Formula  Symmetry  System  Theory  Remark  Result
Sr₆S₅Se  C2/m, no. 12  under biaxial strain of +2.25% in the (001) plane  r2SCAN+D3(BJ)-ATM  -  total energy per atom referenced to zero strain 8.062 meV/atom; average in-plane stress (σ_xx + σ_yy)/2 (tensile > 0) 2.018 GPa
BaHBrCl  Pm, no. 6  under biaxial strain of +1% in the (001) plane  MACE-MPA-0 (machine-learned potential)  -  average volume per atom 28 Å³ per atom
K2NaAg3Sb2  R-3m  -  r2SCAN+D3(BJ)-ATM  -  ε_∞ (isotropic average) 8.832; direction-averaged n(0) 2.972
Cu2InGaS4  I-4  -0.75% uniaxial strain along [110]  HSE06  -  theoretical E_g 1.7 eV
AlNH2  Cm  on the lattice of GaNH2  r2SCAN+D4  -  theoretical E_g^dir 4.971 eV
In₇Sn₂  P3̄1m, no. 162  -  PBEsol+SOC  doubtful: it includes the strain energy of another functional's geometry  E_f 0.0 eV per atom
Ba2FeTaO6  Fm-3m  on the lattice of Ba2AlTaO6  r²SCAN  -  largest local magnetic moment (spin contribution) 4.064 Bohr magnetons
LiAg₃TiS₄  P4̄3m, no. 215  -  r²SCAN  -  crystallographic density D_x 4.032 g/cm3; average nearest-neighbor distance 2.445 Å; unit-cell parameter a 5.931 Å; average bond length from S to its 5 closest atoms 2.528 Å
W₂CrSe₄Te₂  P3m1, no. 156  ε_[0001] = -1.2%, uniaxial  LDA+U  not the ground state; doubtful  average volume per atom 21 Å³ per atom
Mg2STe  P3m1  -  HSE06  -  theoretical E_g^dir 2.382 eV
Cd2Zn3S4Se  I-4m2  -  vdW-DF2  -  CBM effective mass 0.09 m_0
MgAgInSe₃  Cm, no. 8  -  HSE06  -  theoretical E_g 1.2 eV